Computed values

Calculations on a surface Al atom (bonded to 5 O, and to O of the adsorbate; 1.8 Å below the adsorbate-free surface's top heavy atom) beside intact adsorbed 2,2,6,6-tetramethyl-3,5-heptanedione (enol) on amorphous Al₂O₃ with 7.2 OH groups/nm² (surface coverage 0.45 nm⁻²) with r²SCAN on r²SCAN+rVV10 geometries (remark: one small patch, and a learned potential made the glass; the surface is metastable, as it has a lower form) yield a Bader charge of Al (ground state) of 2.53 e and a Bader charge of Al (with the core hole, counting its charge) of 2.99 e.